Calculated properties

At the r2SCAN+rVV10 level, Br1 I3 Rb4 (Cmmm, no. 65) shows a formation enthalpy of -1.8 eV/atom.
At the DFT (r2SCAN) level, V2MoRu3 (P4/mmm) shows a formation enthalpy of -0.2 eV/atom.
At the DFT (r2SCAN) level, Y5Ni2As (I4/mcm) shows a formation enthalpy of -0.6 eV/atom.
According to DFT (r2SCAN), Mg₃NbRh₄ intermetallic (Pmmm, no. 47) has a formation enthalpy of -0.6 eV/atom.
At the DFT (r2SCAN) level, BaCa₂Zn₆ intermetallic (P6/mmm, no. 191) shows a formation enthalpy of -0.2 eV/atom.
At the DFT (r2SCAN) level, YHg2 (P6/mmm) shows a formation enthalpy of -0.5 eV/atom.
According to DFT (r2SCAN), CmCoH4 (Cmcm) has a formation enthalpy of -0.5 eV/atom.
According to DFT (r2SCAN), Ca6Ga2NF (Fm-3m) has a formation enthalpy of -1.1 eV/atom.
According to DFT (r2SCAN), BaMgIn₂Al intermetallic (I-4m2, no. 119) has a formation enthalpy of -0.4 eV/atom.
According to r2SCAN+rVV10, K₂ZrTe₃ (potassium zirconium telluride) (P2₁/c, no. 14) has a formation enthalpy of -1.2 eV/atom.
According to DFT (r2SCAN), Sr₂Pt₄Zn₅ intermetallic (Fmmm, no. 69) has a formation enthalpy of -0.7 eV/atom.
At the DFT (r2SCAN) level, MnScInS₃ (manganese scandium indium sulfide) (Cmcm, no. 63) shows a formation enthalpy of -1.3 eV/atom.
According to r2SCAN+rVV10, La3Te2S (P-3m1) has a formation enthalpy of -2.0 eV/atom.
At the DFT (r2SCAN) level, La₂Ni₄IrSb₃ (lanthanum nickel iridium antimonide) (P-4m2, no. 115) shows a formation enthalpy of -0.6 eV/atom.
At the r2SCAN+rVV10 level, C12H17NO5S (P-1) shows a formation enthalpy of -0.3 eV/atom.
According to r2SCAN+rVV10, CsHgPaBr₆ (cesium mercury protactinium bromide) (P-31c, no. 163) has a formation enthalpy of -1.5 eV/atom.
According to DFT (r2SCAN), SrBi4Ti4O15 (Cmc21) has a formation enthalpy of -2.5 eV/atom.
According to DFT (r2SCAN), CaYAuS₃ (calcium yttrium gold sulfide) (Cmcm, no. 63) has a formation enthalpy of -1.7 eV/atom.
According to DFT (r2SCAN), B2 O6 S1 (Ibam, no. 72) has a formation enthalpy of -1.9 eV/atom.
According to DFT (r2SCAN), Cs₃Cu₈Se₆ (cesium copper selenide) (C2/m, no. 12) has a formation enthalpy of -0.6 eV/atom.
At the DFT (r2SCAN) level, MgNiCuIn (F-43m) shows a formation enthalpy of -0.1 eV/atom.
According to r2SCAN+rVV10, C₄H₄Al₂Br₆N₂ (P2₁/c, no. 14) has a formation enthalpy of -0.6 eV/atom.
At the r2SCAN+rVV10 level, LiTlTcBr6 (P-31c) shows a formation enthalpy of -0.9 eV/atom.
At the DFT (r2SCAN) level, Y₂ScHfP₄ (yttrium scandium hafnium phosphide) (P2/m, no. 10) shows a formation enthalpy of -1.7 eV/atom.